Formula & Symmetry & Functional & Remark & Volume [Å^3/atom] \\
\hline
tetragonal Ag₅Hf & P4/mmm & PBEsol & - & 17 \\
hexagonal RhRu₂ & P6̄m2 & HSEsol & - & 13 \\
tetragonal AlInMn & P4₂/mmc & PBEsol & not the ground state & 18 \\
trigonal Pd₂LaSrSb₂ & P3̄m1 & r²SCAN & - & 27 \\
monoclinic PbGeSi₄ & Cm & LDA & - & 22 \\
monoclinic Sn₂Mg₂GeO₈ & C2 & r2SCAN+D3(BJ)-ATM & - & 12 \\
monoclinic CdZn₂Mg₂O₅ & Cm & LDA & - & 12 \\
Zr2CuPdAl2 & C2/m & r²SCAN & - & 17 \\